Computed values

- ZrN (space group Fm-3m), free-standing 0.44 nm diameter [111] nanowire, 10 atoms per repeat, as Zr5N5: PBEsol on rescaled r2SCAN geometries smearing-broadened DOS(EF) for an in-gap Fermi level 0.0210 states/(eV atom)
- Al1 Ni1 (space group Pm-3m, cubic), freestanding [100]-oriented nanowire, 1.71 nm in diameter,, 56 atoms per repeat, as Al28Ni28: PBEsol on rescaled r2SCAN geometries Fermi-level DOS per atom 0.536 states/(eV atom)
- Al (space group Fm-3m, cubic), freestanding 2.99 nm (100) film, 15 atomic layers: r²SCAN Fermi-level DOS per atom 0.349 states/(eV atom)
- Al2 Cu1 (space group I4/mcm, tetragonal), freestanding 0.71 nm (110) film, 7 atomic layers, both faces Al-terminated and cut 0.77 Å above the next Cu layer: PBEsol on rescaled r2SCAN geometries Fermi-level DOS per atom 0.409 states/(eV atom)
- Si2 W1 (space group I4/mmm, tetragonal), freestanding 0.68 nm (110) film, 3 atomic layers, with 5.6 Cl atoms/nm² adsorbed in an ordered layer on the top face: r²SCAN (remark: magnetic here, unlike the bulk, perhaps spuriously) density of states at the Fermi energy per conductor atom 0.483 states/(eV atom)
- W (space group Im-3m, cubic), freestanding [110]-oriented nanowire, 1.28 nm in diameter,, 36 atoms per repeat: r²SCAN (remark: magnetic here, unlike the bulk, perhaps spuriously) Fermi-level DOS per atom 0.746 states/(eV atom)
- Rh (space group Fm-3m, cubic), freestanding 0.95 nm (100) film, 5 atomic layers: PBEsol on rescaled r2SCAN geometries Fermi-level DOS per atom 1.37 states/(eV atom)
- Al1 Rh1 (space group Pm-3m, cubic), freestanding 0.42 nm (110) film, 2 atomic layers: PBEsol + non-self-consistent spin-orbit coupling on rescaled r2SCAN geometries Fermi-level DOS per atom 0.538 states/(eV atom)
- Ru1 Si1 (space group Pm-3m, cubic), vacancies created by randomly removing Si atoms, 6.1 per 100 lattice sites, or 12% of the Si sites: GGA-PBEsol Fermi-level DOS per atom 0.46 states/(eV atom)
- Al3 Ti1 (space group I4/mmm, tetragonal), antisite mixing between the sublattices, D022 structure, long-range order parameter 0.75, where 1 is ordered and 0 random: GGA-PBEsol Fermi-level DOS per atom 0.50 states/(eV atom), total energy per atom referenced to the perfect lattice 0.104 eV/atom
- Nb (space group Im-3m, cubic), freestanding 0.7 nm (110) film, 3 atomic layers: PBEsol + non-self-consistent spin-orbit coupling on rescaled r2SCAN geometries Fermi-level DOS per atom 1.27 states/(eV atom)
- CoSi2 (space group Fm-3m), free-standing 3.07 nm thick (111) film, 30 atomic layers, both faces Si-terminated and cut 0.77 Å above the next Co layer, with 8.2 F atoms/nm² adsorbed in an ordered layer on the top face: r²SCAN density of states at the Fermi energy per conductor atom 0.355 states/(eV atom)
- Si2 Ti1 (space group Fddd, orthorhombic), vacancies created by randomly removing Si atoms, 2.9 per 100 lattice sites, or 4% of the Si sites: r2SCAN on PBEsol geometries Fermi-level DOS per atom 0.41 states/(eV atom)
- Ir (space group Fm-3m, cubic), randomly located hydrogen interstitial defects (H_i), 2.9 per 100 lattice sites: r2SCAN on PBEsol geometries Fermi-level DOS per atom 0.83 states/(eV atom)
- Al4 Ca1 (space group I4/mmm, tetragonal), antisite mixing between the sublattices, long-range order parameter 0.00, where 1 is ordered and 0 random: LDA on PBEsol geometries (remark: the lattice partly rebuilt itself on relaxing; a cell changed shape, which a film might not allow) Fermi-level DOS per atom 0.45 states/(eV atom), total energy per atom referenced to the perfect lattice 0.099 eV/atom
- CoSi (space group P213), randomly placed Co vacancies, 12.0 per 100 lattice sites, or 24% of the Co sites: GGA-PBEsol Fermi-level DOS per atom 0.35 states/(eV atom)
- Al3Sc (space group Pm-3m), free-standing 1.73 nm diameter [100] nanowire, 56 atoms per repeat, as Al42Sc14: PBEsol on rescaled r2SCAN geometries Fermi-level DOS per atom 0.257 states/(eV atom)
- Mo1 P1 (space group P-6m2, hexagonal), freestanding 1.12 nm (10-10) film, 8 atomic layers, unlike faces with the top one P-terminated: PBEsol + non-self-consistent spin-orbit coupling on rescaled r2SCAN geometries Fermi-level DOS per atom 0.694 states/(eV atom)
- Al1 Ir1 (space group Pm-3m, cubic), freestanding 1.06 nm (110) film, 5 atomic layers, with 7.9 H atoms/nm² adsorbed in an ordered layer on the top face: r²SCAN density of states at the Fermi energy per conductor atom 0.227 states/(eV atom)
- N1 Ta1 (space group P-6m2, hexagonal), freestanding [0001]-oriented nanowire, 0.62 nm in diameter,, 8 atoms per repeat, as Ta4N4: RPBE on rescaled r2SCAN geometries (remark: partly reconstructed from the ideal cut) Fermi-level DOS per atom 0.232 states/(eV atom)
- amorphous TaSi₂ (a-TaSi₂), melt-quenched: LDA on PBEsol geometries (remark: a learned potential made the glass) DOS(EF) 0.41 states/(eV atom), energy above the P6222 crystal 0.403 eV/atom
- ZrSi2 (space group Cmcm), randomly placed Zr atoms on Si sites, 2.9 per 100 lattice sites, or 4% of the Si sites: GGA-PBEsol (remark: many defects may have changed form on relaxing) Fermi-level DOS per atom 0.28 states/(eV atom)
- Mo (space group Im-3m, cubic), freestanding 2.9 nm (110) film, 13 atomic layers: r²SCAN Fermi-level DOS per atom 0.620 states/(eV atom)
- Ru (space group P6₃/mmc, hexagonal), randomly located nitrogen interstitial defects (N_i), 3.1 per 100 lattice sites: r2SCAN on PBEsol geometries Fermi-level DOS per atom 0.79 states/(eV atom)